DFT results

r²SCAN+D4 run on LuSeO3F [P2_1/m, #11], (010)-oriented surface, 6.9 Å slab finished: electron affinity (EA) = 2.14 eV
r²SCAN run on TlCaSbCl6 [P312, #149], (11-20)-oriented surface, 3.5 Å slab finished: electron affinity (EA) = 4.20 eV
HSEsol run on monoclinic wolframite-type cupric tungstate, (010)-oriented surface, 11.0 Å slab (remark: not the ground state) finished: electron affinity (EA) = 6.51 eV
r²SCAN+D3(BJ)-ATM run on scheelite scandium orthovanadate, (001)-oriented surface, 10.6 Å slab finished: electron affinity (EA) = 5.34 eV
r²SCAN+D3(BJ)-ATM run on Ra2TeF2 [I4/mmm, #139], (100)-oriented surface, 4.4 Å slab finished: electron affinity (EA) = 1.27 eV
rev-vdW-DF2 run on ZrHf2Se6 [C2/m, #12], isolated sheet, 1-layer slab finished: electron affinity (EA) = 5.22 eV
r²SCAN+D3(BJ) run on CuNb2O6 [P-1], (100) surface, 3.6 Å film (remark: not the ground state) finished: electron affinity (EA) = 5.33 eV
MS-B86bl run on MgBaH4 [Cmcm, #63], (110)-oriented surface, 3.9 Å slab finished: electron affinity (EA) = 1.49 eV
r²SCAN+D3(BJ) run on CuAlSe2 (copper aluminum selenide) [P4_2/m, #84], (101)-oriented surface, 12.5 Å slab finished: electron affinity (EA) = 3.59 eV
GGA-PBEsol run on TiRb2Br4I2 [C2/m, #12], (110)-oriented surface, 12.4 Å slab finished: electron affinity (EA) = 4.62 eV
GGA-PBEsol run on Li2BrI [I-42d], (110) surface, 8.6 Å film finished: electron affinity (EA) = 2.16 eV
GGA-PBEsol run on SrZnO2 (strontium zincate) [Pnma, #62], (100)-oriented surface, 11.6 Å slab (remark: doubtful: the cells may differ in a second way, such as a distortion that only some of them made, so their differences needn't come from the stated change) finished: electron affinity (EA) = 3.99 eV
optB88-vdW run on SnTiS2Se2 [Imm2, #44], (110)-oriented surface, 10.2 Å slab finished: electron affinity (EA) = 5.44 eV
OFR2 run on columbite titanium(IV) oxide, (110)-oriented surface, 7.0 Å slab finished: electron affinity (EA) = 4.28 eV [expt.: TiO2 (phase not stated): electron affinity = 4.8 eV (single crystal, (110) face, derived from measured work function minus bulk Fermi level depth, UPS and conductivity)]
WC run on ScNbO4 (scandium orthoniobate) [C2/m, #12], (110)-oriented surface, 7.4 Å slab finished: electron affinity (EA) = 3.56 eV
r²SCAN run on Ba2GeO2Te2 [P2_1/m, #11], (010)-oriented surface, 12.8 Å slab finished: electron affinity (EA) = 3.33 eV